Within r²SCAN+rVV10//rev-vdW-DF2, the reaction HCHO* → CH2* + O* on Al/Cu-terminated η2-CuAl(001) (axes b < c < a) (remark: the same calculation in rev-vdW-DF2 missed its lab check) is found to have an activation energy from the adsorbed reactant of 0.98 eV and an energy of the activated complex relative to the reactant in the gas phase of -1.25 eV.

dissociation of adsorbed CH3OH into adsorbed CH3 and OH on the (110) surface of tetragonal MoSi2, Mo/Si-terminated was studied in RPBE//rev-vdW-DF2, where its activation energy from the adsorbed reactant equals 1.58 eV and its energy of the activated complex relative to the reactant in the gas phase equals 1.30 eV.

Within rev-vdW-DF2, I loss from adsorbed cyclo[C(CH3)(SiI)CHCHCHCH] to give adsorbed cyclo[C(CH3)(Si)CHCHCHCH] and adsorbed I on Sc/Si-terminated ScSi(010) (axes ordered c < a < b) (remark: this method missed its lab check) is found to have an activation energy from the adsorbed reactant of 0.03 eV.

Within optB88-vdW//rev-vdW-DF2, the reaction MoCp(CO)2(NO)* → MoCp(CO)2* + NO* on Mo(321) precovered with 10.8 H per nm² (in-plane cell area 1.67 nm²) (remark: the same calculation in rev-vdW-DF2 missed its lab check on clean surfaces' barriers; an adsorbed state may be short-lived; a lower path, on which other bonds change too, may exist) is found to have an activation energy from the adsorbed reactant of 0.89 eV.